Computed values

O5Ta2 (space group C2/m) / r2SCAN+rVV10 / calculated electronic band gap 2.81 eV [lab value: O5Ta2 (phase not stated): band gap = 3.9 eV]
InScSe2 (space group P63/mmc) / r2SCAN+rVV10, harmonic / lowest zone-centre optical mode frequency calculated with r2SCAN (negative if imaginary) 38 1/cm / r2SCAN maximum zone-center phonon frequency without the nonanalytic correction 299 1/cm / lowest wavenumber of the cell-doubling phonons calculated with r2SCAN (negative if imaginary) 17 1/cm / largest imaginary phonon frequency (r2SCAN, given as negative, 0 if none) 0 1/cm / highest frequency in the r²SCAN phonon dispersion 300 1/cm / centre of gravity of the r²SCAN vibrational density of states 126 1/cm
Ag2SbTb5(0 0 1) surface (space group I4/mcm) / r2SCAN+rVV10 / E_vac − E_F 3.64 eV
Ag2Hg2PdF18 (space group P-3) / r2SCAN+rVV10 / bulk elastic modulus 29 GPa